First-principles data

4H-carborundum, Si self-interstitial (Siᵢ), 4H, q = -2, C1 defect symmetry by HSE06 at r2SCAN's lattice (remark: further local modes may be missing) -> interatomic distance d_Si–C from the defect Si, averaged over 2 adjacent C atoms 1.858 Å